When C<sub>10</sub>H<sub>10</sub>Cu<sub>3</sub>N<sub>4</sub>O<sub>12</sub> [P2<sub>1</sub>/c] is calculated with HSE06, the sizes of the largest moments within atomic spheres (Cu) is 0.77 μB.

When Rb2NaRuF6 [Fm-3m, cubic] is calculated with HSE06, the sizes of the largest moments within atomic spheres (Ru) is 0.65 μB.

When CuMg(SeO<sub>3</sub>)<sub>2</sub> [C2/m] is calculated with HSE06, the sizes of the largest moments within atomic spheres (Cu) is 0.73 μB.

We ran HSE06 on BaFe(PO4)(OH) [P212121] and found that its sizes of the largest moments within atomic spheres (Fe) is 3.36 μB.

When manganese(II) metasilicate garnet is calculated with HSE06, the sizes of the largest moments within atomic spheres (Mn) is 4.33 μB.

We ran HSE06 on BaDy<sub>2</sub>CoO<sub>5</sub> [Immm] (remark: 4f moments left out) and found that its sizes of the largest moments within atomic spheres (Co) is 2.47 μB.

When Rb2KMn2F7 [I4/mmm] is calculated with HSE06, the sizes of the largest moments within atomic spheres (Mn) is 4.25 μB.

We ran HSE06 on Cs2CuVCl6 [P-3m1] and found that its sizes of the largest moments within atomic spheres (V) is 1.78 μB.

We ran HSE06 on V<sub>3</sub>SeI<sub>7</sub> [P1] and found that its sizes of the largest moments within atomic spheres (V) is 1.96 μB.

When Bi2(O2)F6 [P21/c] is calculated with HSE06, the sizes of the largest moments within atomic spheres (O) is 0.56 μB.

We ran HSE06 on LiNi<sub>3</sub>Cl<sub>8</sub> [C2/m] and found that its sizes of the largest moments within atomic spheres (Ni) is 1.66 μB and its sizes of the largest moments within atomic spheres (Cl) is 0.15 μB.

When Ca<sub>2</sub>FeWO<sub>6</sub> [P-1] is calculated with HSE06, the sizes of the largest moments within atomic spheres (Fe) is 3.43 μB.